Simulation summary

HSEsol gives Hf₂Te₃SCl₄ (Cm) a computed smallest direct gap of 1.571 eV.